Calculated properties

With a mean-field microkinetic model on rev-vdW-DF2 (worse than guessing on published processes), we obtain for thermal ALD of RuAl on Al-terminated RuAl(100) from Ru(tmm)(CO)3, then Al(CH3CH(CH2)CH3)3 (doses: 10 Pa for 2 s then 100 Pa for 10 s, with 5 s purges, tmm: trimethylenemethane) (remark: this model missed its lab check; growth from the precursor alone may be false; the model has no sink for the precursor's carbon, so any that stays limits growth; unlimited, CVD-like growth from an endless supply of gas, off the film's composition, with solid C favoured; the co-reactant alone keeps depositing its own metal) a net GPC (Al, 400 °C) of 1.1e+06 atoms/nm² and a net GPC (Ru, 400 °C) of 0.22 atoms/nm². With a mean-field microkinetic model on RPBE//rev-vdW-DF2 (worse than guessing on published processes), we obtain for thermal ALD of CoAl on Al/Co-terminated CoAl(110) from CoCl2, then AlI3, then H2 (doses: 10 Pa for 2 s then 100 Pa for 10 s then 100 Pa for 10 s, with 5 s purges) (remark: this model missed its lab check; growth from the precursor alone may be false; saturation is unsure, as dense layers rebuild the surface; self-limited growth, off the film's composition) a net GPC (Al, 400 °C) of 0.88 atoms/nm² and a net GPC (Co, 400 °C) of 4.8 atoms/nm². Calculations on three-step thermal ALD of RhAl with RhF6, Al(CH3)3 and H2 pulses, in that order, on RhAl(110) with mixed Al–Rh termination (doses: 10 Pa for 2 s then 100 Pa for 10 s then 100 Pa for 10 s, with 5 s purges) with a mean-field microkinetic model on rev-vdW-DF2 (worse than guessing on published processes) (remark: this model missed its lab check; saturation is unsure, as dense layers rebuild the surface; by-products leave only because the model's crowding weakens their binding; self-limited growth; the outcome rests on a by-product's vapour pressure, which is very unsure) yield a net GPC (Al, 400 °C) of 4.9 atoms/nm² and a net GPC (Rh, 400 °C) of 4.5 atoms/nm². Calculations on thermal ALD of Al3Ti on Al-terminated Al3Ti(110) from Ti(CH3)2Cp2, then Al(C2H5)3 (doses: 10 Pa for 2 s then 100 Pa for 10 s, with 5 s purges) with a mean-field microkinetic model on optB88-vdW//rev-vdW-DF2 (worse than guessing on published processes) (remark: this model missed its lab check; the model has no sink for the precursor's carbon, so any that stays limits growth; saturation is unsure, as dense layers rebuild the surface; no growth of Al3Ti, with solid TiC favoured; that may be false, as this functional puts deposition too far uphill; not yet steady) yield a net GPC (Al, 300 °C) of 0.0059 atoms/nm² and a net GPC (Ti, 300 °C) of 0.0056 atoms/nm². With a mean-field microkinetic model on r2SCAN+rVV10//rev-vdW-DF2 (worse than guessing on published processes), we obtain for Al3Sc thermal ALD on Al/Sc-terminated Al3Sc(111) using sequential pulses of Sc(acac)3, AlI3 and H2 (doses: 10 Pa for 2 s then 100 Pa for 10 s then 100 Pa for 10 s, with 5 s purges, acac: acetylacetonate) (remark: this model missed its lab check; the model has no sink for the precursor's carbon, so any that stays limits growth; no growth of Al3Sc, with solid C favoured; that may be false, as this functional puts deposition too far uphill) a net GPC (Al, 200 °C) of 0.00 atoms/nm² and a net GPC (Sc, 200 °C) of 0.00 atoms/nm². With a mean-field microkinetic model on optB88-vdW//rev-vdW-DF2 (worse than guessing on published processes), we obtain for thermal ALD of TiAl on Al-terminated γ-TiAl(110) from TiCpCl3, then Al(CH3)2Cl, then H2 (doses: 10 Pa for 2 s then 100 Pa for 10 s then 100 Pa for 10 s, with 5 s purges) (remark: this model missed its lab check; the model has no sink for the precursor's carbon, so any that stays limits growth; saturation is unsure, as dense layers rebuild the surface; no growth of TiAl, with solid TiC favoured; that may be false, as this functional puts deposition too far uphill; not yet steady) a net GPC (Al, 200 °C) of 0.00 atoms/nm², a net GPC (Ti, 200 °C) of 0.00 atoms/nm², a net GPC (Al, 300 °C) of 0.00 atoms/nm² and a net GPC (Ti, 300 °C) of 0.00 atoms/nm². With a mean-field microkinetic model on optB88-vdW//rev-vdW-DF2 (worse than guessing on published processes), we obtain for thermal ALD of CuAl2 on Al-terminated θ-CuAl2(001) from Cu(acac)2, then Al(C2H5)3 (doses: 10 Pa for 2 s then 100 Pa for 10 s, with 5 s purges, acac: acetylacetonate) (remark: this model missed its lab check; the precursor already loosens a ligand as it lands; the model has no sink for the precursor's carbon, so any that stays limits growth; saturation is unsure, as dense layers rebuild the surface; no growth of CuAl2, with solid Al2O3 favoured; that may be false, as this functional puts deposition too far uphill) a net GPC (Al, 200 °C) of 0.00 atoms/nm² and a net GPC (Cu, 200 °C) of 0.00 atoms/nm². With a mean-field microkinetic model on RPBE//rev-vdW-DF2 (worse than guessing on published processes), we obtain for NiAl film growth from Ni(CH2CHCH2)2–AlH3(N(CH3)3) thermal ALD cycles on NiAl(110) terminated by both aluminum and nickel (doses: 10 Pa for 2 s then 100 Pa for 10 s, with 5 s purges) (remark: this model missed its lab check; growth from the precursor alone may be false; the model has no sink for the precursor's carbon, so any that stays limits growth; the cycles deposit an excess of the co-reactant's metal; the co-reactant alone keeps depositing its own metal) a net GPC (Al, 100 °C) of 460000 atoms/nm², a net GPC (Ni, 100 °C) of 0.00 atoms/nm², a net GPC (Al, 200 °C) of 1.2e+07 atoms/nm², a net GPC (Ni, 200 °C) of 0.00 atoms/nm², a net GPC (Al, 300 °C) of 1.2e+07 atoms/nm² and a net GPC (Ni, 300 °C) of 0.00 atoms/nm².